First-principles data

Crystal, Space group, System, Method, Remark, Result
baddeleyite (ZrO2), -, "Sc–N complex (ScZr–NO), charge +1, spin 1/2, on the O site with 3 Zr at a mean 2.09 Å, about C1 symmetry, nucleus: O with 2 Zr at 2.03 to 2.12 Å and 1 Sc at 2.12 Å, 2.65 Å from the atom with the most spin", PBEsol on HSE06 geometries, -, ¹⁷O isotropic hyperfine coupling constant -3.65 MHz; ¹⁷O anisotropic hfi parameter (A∥ − a)/2 -4.50 MHz; ¹⁷O quadrupolar coupling constant CQ 0.21 MHz; atomic spin population (Voronoi partitioning) 0.031 electrons
"C2H4 on the Ge(100)-(2×1):H surface, one H on every dimer atom", -, "coverage 0.78 per nm², reacted: C2H5 (with H from the surface, on Ge)", rev-vdW-DF2//r2SCAN+rVV10, not checked against measurements; other products may be lower, adsorption energy of the reacted state relative to the gas-phase molecule (negative if exothermic) -1.40 eV
Ni replacing Al at the Σ5 (310) symmetric tilt boundary about [001] in the θ phase CuAl2, -, "substituting on the most open Al site, one solute atom per 0.91 nm²", r2SCAN, not checked against measurements; the solute relaxes over 1 Å off that site, "solute binding energy relative to a substitutional site in bulk CuAl2, negative if bound -0.61 eV"
In-Zn-O in the amorphous phase (In:Zn at. ratio 2:1), -, "O atom (bonded to 2 In and 2 Zn; 2.96 Å from the defect) at interstitial H (charge -1; as H on metal; nearest metals In at 1.9 Å, In at 2.0 Å, In at 2.2 Å, In at 3.0 Å and Zn at 3.3 Å)", r2SCAN, "not checked against measurements; a learned potential made the glass; usually not the lowest form at this charge; includes a lasting rearrangement of the glass; without the cell's charged background, about 0.2 eV higher per unit of positive charge; with the core hole its sign may differ", "O 1s binding energy shift in the initial-state approximation, relative to the O mean in the pristine film -0.07 eV; initial-state contribution to the O 1s binding energy shift, referenced to the same atom with no defect present 0.04 eV"
α-Al2O3, R-3c, "Ru substitutional on Al (RuAl), charge 0, spin 1/2, about C3 symmetry, nucleus: Ru with 6 O at 2.00 to 2.03 Å, part of the defect and with the most spin", DD-PBE0 on HSE06 geometries, "transition-metal guests' couplings missed their lab check; the orbital term is left out, and may be large", one third of the trace of the ¹⁰¹Ru hyperfine tensor 84.8 MHz; axial component b of the ¹⁰¹Ru hyperfine tensor (A∥ = A_iso + 2b) -34.2 MHz
α-cristobalite SiO2(101) with 4.9 single silanols per nm², -, "band of the antisymmetric deformation of CH3 bonded to C (mixed with the scissor of CH2 bonded to C and N; 13 modes per cell) at the reacting site after the step O-H* + Hf(NEt2)4 → O-Hf(NEt2)3* + HNEt2, 1.6 nm² cell", r2SCAN+rVV10, the product may have lower forms, portion of the band attributable to the stated motion 76 %
WC, P-6m2, "vacancy-mediated migration of Pt, on C's site, paired with a vacancy of C", optB86b-vdW on r2SCAN geometries, not checked against measurements; an upper bound; activation energies built on it missed their lab check, "migration barrier within the (001) plane 3.96 eV; upper limit on the migration energy for diffusion in all three dimensions 4.91 eV; E_saddle,max (solute hops) − E_min (solute–vacancy pair) 1.80 eV"
reaction Ni(tmeda)Cl2* → NiCl2* + tmeda* on Al/Ni-terminated NiAl(110) precovered with 21.9 Ni per nm², -, "1.64 nm² cell, tmeda: tetramethylethylenediamine", harmonic transition-state theory on rev-vdW-DF2, "this method missed its lab check on clean surfaces' barriers; the program warned about an electronic state; an adsorbed state may be short-lived; the path may rise further; only an estimate, as no saddle converged; may be too fast, as any rise to the separated fragments isn't counted", base-10 logarithm of the forward reaction rate constant in s⁻¹ at 200 °C 12.9; base-10 logarithm of the forward reaction rate constant in s⁻¹ at 300 °C 13.0; base-10 logarithm of the forward reaction rate constant in s⁻¹ at 400 °C 13.0
Ru(0001)-(2×2) with 0.25 ML of O in hcp sites, -, "Si atom (in C4H11NSi; bonded to H and N, and to O and Ru of the surface) of reacted SiH3(NEt2) (split into C4H11NSi (on O and Ru) and 2 × H (on Ru)), coverage 0.99 per nm²", r2SCAN+rVV10, other products may be lower, internuclear distance of the silicon-hydrogen bond 1.49 Å; internuclear distance of the silicon-nitrogen bond 1.83 Å; length of the Si-O bond to the substrate 1.63 Å; length of the Si-Ru bond to the substrate 2.41 Å; height z (z = 0 at the top heavy atom of the adsorbate-free surface) 1.0 Å
CH3CH(CH3)NCHCHNC(CH2)CH3* → CH3CH(CH3)NCH* + CH3C(CH2)NCH* step on the Ni/Si-terminated NiSi(010) slab (bulk axes ordered b < a < c), -, -, rev-vdW-DF2, the saddle has no imaginary mode on a rigid slab, carbon–carbon distance in the transition structure (bond being broken) 2.62 Å; net Bader charge on the adsorbate in the activated complex -2.53 e; ΔZPE‡ (forward) -0.13 eV
polar Pca2₁ phase of HfO2 with 6.25 cat.% Gd and compensating vacancies on 1.56% of O sites, -, "(001) film at -2% biaxial strain, one quasi-random Hf30Gd2O63 cell, uniform polarization reversal with oxygen crossing the cation planes, through Pbcm", LDA, not checked against measurements, energy barrier for polarization reversal 136.7 meV per formula unit; energy difference between the reversed and initial states at fixed dopant positions 2.7 meV per formula unit; half the switched polarization along c 67.0 μC/cm²
Ga-Zn-O in the amorphous phase (Ga:Zn at. ratio 1:5), -, "Zn atom (with a share of the trapped electrons; neighbours O at 2.01 and 2.04 Å; H at 1.77 Å; nearest metal Ga at 2.41 Å; 1.25 Å from the defect) at an O vacancy with one H 2.3 Å away (charge -1; as H on metal; the missing O was bonded to 1 Ga and 3 Zn; the metals nearest to the vacant site are Zn at 1.3 Å, Ga at 1.5 Å, Zn at 2.0 Å, Zn at 2.4 Å and Zn at 3.5 Å)", LAK on r2SCAN geometries, "such values missed their lab check; a learned potential made the glass; metals trap two of the electrons, and in HSE06 such forms are almost never as stable as charge +1", electric quadrupole interaction constant C_Q(⁶⁷Zn) -15.4 MHz; electric field gradient asymmetry parameter 0.41
single Cu adatom at a type-A step edge (square microfacet) of Os(0001), -, -, PBEsol, the same calculation in r2SCAN+rVV10 missed its lab check on barriers, "hopping activation energy on the upper side of the step, on the terrace 0.164 eV; barrier to adatom hopping along the ascending step edge, on the lower terrace side 0.682 eV; interlayer hopping barrier Ea, upper step edge → lower terrace 0.290 eV; Ehrlich–Schwöbel barrier via hopping (saddle-point energy at the step minus that on the terrace) 0.087 eV"
amorphous La2O3, -, "reaction La-O + H2O → La-OH + H-O of one molecule with one La-O bond, at one 2.39 Å bond picked for a low product, with the attacked La bonded to 6 O, and the leaving O to 3 La at angles of 105° and 106° to the bond", r2SCAN+rVV10, a learned potential made the glass; other bonds change too; the molecule falls apart with no barrier; the attacked bond doesn't fully break, ΔE_ZPE for the reaction (starting from the free gas and the empty glass) 0.10 eV
second transition state (TS2) of H3O⁺-assisted hydrolytic cleavage of the Si–N bond in the Si3N4 cluster model Si(NH2)2(OH)–NH2 in water, -, "3 further explicit waters, etchant at 1 mol/L, associative path; at this point: H transfer", ωB97M-V/SMD//B3LYP-D4, -, Si-N Wiberg bond order (bond to the leaving group) 0.41; partial charge on the central Si from IAO population analysis 1.76 e; IAO charge q(N) of the leaving atom -0.77 e
reaction Ru(dmbd)(CO)3* → Ru(CO)3* + dmbd* on Al-terminated RuAl(100) precovered with 6.2 CH3 per nm², -, "1.61 nm² cell, dmbd: 2,3-dimethylbutadiene", RPBE//rev-vdW-DF2, "a lower path may have been missed; DFT didn't follow the whole path; the reactant is unbound in this method, so this means little", forward activation barrier from the adsorbed reactant 2.43 eV
CHCC(ads) on Rh(100), -, -, RPBE//rev-vdW-DF2, the same calculation in rev-vdW-DF2 missed its lab check, formation energy with CH4(g) and H2(g) as reference states 4.89 eV
amorphous InGaZnO4 with 6.9 OH per nm², -, "band of the Ga-O stretch of OH bonded to Ga (mixed with the bend of OH bonded to two Zn; the lower in wavenumber of 2 such; one mode per cell) at the reacting site before the step O-HfCl3* + H2O → O-HfCl2(OH)* + HCl (earlier: HfCl4 binds at O-H and loses Cl as HCl), 1.2 nm² cell", rev-vdW-DF2, "one small patch, and a learned potential made the glass; other bonds also changed, which the equation doesn't show", avg. bond length (stretching bonds) 1.831 Å
amorphous In-Zn oxide (In:Zn = 1:5), -, "O atom (bonded to 1 In and 3 Zn at 1.89 to 2.19 Å), defect-free, quenched sample 6", LAK on r2SCAN geometries, such values missed their lab check; a learned potential made the glass, C_Q(¹⁷O) 2.21 MHz
adsorbed F2 on Si(111):CH3 with every surface Si site bearing one CH3, -, "coverage 0.87 per nm², reacted: split into CH3F (with CH3 from the surface, unbound) and F (on Si), 1 F-F bond opened", ωB97M-V//r2SCAN+rVV10, not checked against measurements, adsorption energy of the reacted state relative to the gas-phase molecule (negative if exothermic) -6.06 eV
non-crystalline Ga2O3, -, "O atom (bonded to 3 Ga at 1.78 to 1.92 Å), defect-free, quenched sample 5", LAK on r2SCAN geometries, such values missed their lab check; a learned potential made the glass, C_Q(¹⁷O) 4.86 MHz
"free-standing HfO2 slab (parent phase: polar orthorhombic Pca21, orientation: (100), cation layers: 6)", -, "polar axis c, 1×2 cell, bare, doped with 2 In for Hf and 1 O vacancy per 51 Å² cell, dopants in the second cation layer", r2SCAN+rVV10, not checked against measurements, "average bond-vector change from doping in cation layer 1, counting from the doped side 0.41 Å; average bond-vector change from doping in cation layer 2, counting from the doped side 0.32 Å; average bond-vector change from doping in cation layer 3, counting from the doped side 0.07 Å; average bond-vector change from doping in cation layer 4, counting from the doped side 0.03 Å; average bond-vector change from doping in cation layer 5, counting from the doped side 0.01 Å; average bond-vector change from doping in cation layer 6, counting from the doped side 0.01 Å"
isolated Ag adatom on Pt(111) under 3% biaxial compressive strain, -, -, transition-state theory on RPBE with r2SCAN+rVV10's prefactor, not checked against measurements, jump rate per path along the easiest diffusion direction at 25 °C 6.5e+10 s⁻¹
C on Si's site near the interface of nitrided SiO2 on the polar faces of 4H-SiC, -, "3.9 Å into the 4H-SiC from interface 2, the C face, (000-1), of 4H-SiC against nitrided SiO2, at a site bonded to 4 C", HSE06, one site in one model, "total spin magnetic moment (q = -1) 1 μB; d(C–C), shortest bond of the C atom, q = -1 1.575 Å; Q(C) from IAO analysis, charge state -1 -0.03 e; max. Hirshfeld spin per atom (C, q = -1) 0.39 μB"
sulfur on the oxygen site near the a-Al2O3/1L-MoS2 interface, -, "1.4 Å into the amorphous Al2O3 from interface 1, at a site bonded to 3 Al", HSE06+D3(BJ), one site in one model, "total spin magnetic moment (q = 0) 0.00 μB; closest-neighbor bond length of the S atom, to Al, charge state 0 2.195 Å; Q(S) from IAO analysis, charge state 0 -0.42 e"
MoP, P-6m2, "vacancy-mediated migration of Mn, on Mo's site, paired with a vacancy of Mo", optB86b-vdW on r2SCAN geometries, the same calculation in r2SCAN missed its lab check, Q at fixed vacancy concentration 3.70 eV
a-InGaZnO (In:Ga:Zn = 1:4:1), -, "O atom (bonded to 3 Ga and 1 Zn; 2.31 Å from the defect) at an O vacancy holding one H (charge +1; as H on metal; the missing O was bonded to 1 In, 1 Ga and 2 Zn; nearest metals Zn at 1.9 Å, Zn at 1.9 Å, In at 2.2 Å, Ga at 2.5 Å and Ga at 3.6 Å)", r2SCAN, such values missed their lab check; a learned potential made the glass, C_Q(¹⁷O) 1.38 MHz; electric field gradient asymmetry parameter 0.57
Ga-Zn-O in the amorphous phase (Ga:Zn at. ratio 5:1), -, "Ga atom (bonded to 5 O; 3.23 Å from the defect) at interstitial H (charge -1; as H on metal; nearest metals Ga at 1.6 Å, Ga at 1.7 Å, Ga at 2.8 Å, Ga at 3.0 Å and Ga at 3.1 Å)", LAK on r2SCAN geometries, such values missed their lab check; a learned potential made the glass; usually not the lowest form at this charge, ⁷¹Ga NMR quadrupolar coupling parameter C_Q 14.9 MHz
the reaction 19/16 Mo5Si3(s) + MoF5(g) → 37/16 Mo3Si(s) + 5/4 SiF4(g), -, -, optB88-vdW//rev-vdW-DF2, "this method missed its lab check, putting depositions too far uphill", "reaction energy from total electronic energies -4.86 eV; free energy of reaction, ΔGr, at 200 °C and a partial pressure of 1 bar for each gas -4.71 eV; free energy of reaction, ΔGr, at 300 °C and a partial pressure of 1 bar for each gas -4.69 eV; free energy of reaction, ΔGr, at 400 °C and a partial pressure of 1 bar for each gas -4.66 eV"
amorphous In-Ga-Zn oxide (In:Ga:Zn = 3:1:1), -, "O atom (bonded to 2 In and 2 Ga; 2.50 Å from the defect) at an O vacancy with one H 2.8 Å away (charge -1; as H on metal; the missing O was bonded to 3 In and 1 Ga; the metals nearest to the vacant site are Ga at 1.4 Å, In at 2.0 Å, In at 2.5 Å, In at 3.6 Å and Ga at 3.9 Å)", r2SCAN, "not checked against measurements; a learned potential made the glass; metals trap two of the electrons, and in HSE06 such forms are almost never as stable as charge +1; without the cell's charged background, about 0.2 eV higher per unit of positive charge; with the core hole its sign may differ", "O 1s binding energy shift in the initial-state approximation, relative to the O mean in the pristine film -0.13 eV; initial-state contribution to the O 1s binding energy shift, referenced to the same atom with no defect present -0.24 eV"
"fluorinated anatase TiO2 (001) surface bearing 4.7 terminal F/nm², after 2.3 O/nm² were each substituted by 2 F", -, 1.28 nm² cell, HSE06//r2SCAN+rVV10, "a rebuilt layer, which a real surface needn't reach", E_VBM − E_vac for the upper half of the slab -9.70 eV; CBM of the slab's upper half vs. vacuum -5.82 eV
monoclinic HfO2, P21/c, "Ba on Hf's site next to W on Hf's site, charge -2, spin 1, about C1 symmetry, nucleus: W with 7 O at 1.94 to 2.27 Å, part of the defect and with the most spin", DD-PBE0 on HSE06 geometries, -, atomic spin population (Voronoi partitioning) 1.460 electrons